Computed values

Sr5AgZn4 (space group P4/mmm, #123), (101) surface plane, 7.5 Å film / GGA-PBEsol / mean NN distance 3.004 Å / height difference between the highest and lowest nuclei in the film 6.517 Å / shortest interatomic contact 2.578 Å
PtGeSb (space group P21/c, #14), (010) surface plane, 6.4 Å film / r2SCAN meta-GGA / mean NN distance 2.512 Å / height difference between the highest and lowest nuclei in the film 4.917 Å / shortest interatomic contact 2.432 Å
Ti3AlO (space group Cmcm, #63), (110) surface plane, 11.6 Å film / r2SCAN meta-GGA / mean NN distance 2.173 Å / height difference between the highest and lowest nuclei in the film 10.41 Å / shortest interatomic contact 1.939 Å
In3GaN2As2 (space group Cm, #8), (010) surface plane, 7.7 Å film / r2SCAN meta-GGA / mean NN distance 2.148 Å / height difference between the highest and lowest nuclei in the film 7.109 Å / shortest interatomic contact 1.856 Å
CoCu2 (space group P2/m, #10), (001) surface plane, 18.5 Å film / r2SCAN meta-GGA / mean NN distance 2.425 Å / height difference between the highest and lowest nuclei in the film 16.62 Å / shortest interatomic contact 2.349 Å
Ir8Pd (space group I4/mmm, #139), (001) surface plane, 7.7 Å film / r2SCAN meta-GGA / mean NN distance 2.638 Å / height difference between the highest and lowest nuclei in the film 5.862 Å / shortest interatomic contact 2.624 Å
Pt4NiAu (space group P4/mmm, #123), (101) surface plane, 10.7 Å film / r2SCAN meta-GGA / mean NN distance 2.624 Å / height difference between the highest and lowest nuclei in the film 9.682 Å / shortest interatomic contact 2.533 Å
MgNiP (space group P4/nmm, #129), (100) surface plane, 11.3 Å film / r2SCAN meta-GGA / mean NN distance 2.376 Å / height difference between the highest and lowest nuclei in the film 9.616 Å / shortest interatomic contact 2.208 Å
SrRhGa3 (space group I4mm), (100) surface, 10.8 Å film / r2SCAN meta-GGA / mean NN distance 2.621 Å / height difference between the highest and lowest nuclei in the film 8.807 Å / shortest interatomic contact 2.435 Å
Fe7Ni3 (space group C2/m), (100) surface, 12.6 Å film / GGA-PBEsol / mean NN distance 2.434 Å / height difference between the highest and lowest nuclei in the film 11.31 Å / shortest interatomic contact 2.409 Å
MgNbPt2 (space group P4/mmm, #123), (110) surface plane, 10.1 Å film / r2SCAN meta-GGA / mean NN distance 2.748 Å / height difference between the highest and lowest nuclei in the film 8.815 Å / shortest interatomic contact 2.717 Å
Y2IrNi (space group Amm2, #38), (010) surface plane, 7.7 Å film / r2SCAN meta-GGA / mean NN distance 2.619 Å / height difference between the highest and lowest nuclei in the film 5.917 Å / shortest interatomic contact 2.379 Å
NaBi3O4Br2 (space group Amm2), (110) surface, 3.9 Å film / HSE06 hybrid DFT / mean NN distance 2.255 Å / height difference between the highest and lowest nuclei in the film 3.205 Å / shortest interatomic contact 2.037 Å
Pt2GeSi2 (space group P21/m, #11), (100) surface plane, 11.9 Å film / r2SCAN meta-GGA / mean NN distance 2.379 Å / height difference between the highest and lowest nuclei in the film 11.02 Å / shortest interatomic contact 2.273 Å
Ir3Pt (space group R-3m, #166), (11-20) surface plane, 5.5 Å film / r2SCAN meta-GGA / mean NN distance 2.551 Å / height difference between the highest and lowest nuclei in the film 4.051 Å / shortest interatomic contact 2.523 Å
Fe2CoPt3, (010) film, about 11 Å thick ({110} on the underlying tetragonal axes), with Cu for the outermost Fe / GGA-PBEsol / mean NN distance 2.578 Å / geometric thickness (center to center of the outermost atoms) 9.407 Å / nearest-neighbour separation between a substitutional atom and the host film 2.635 Å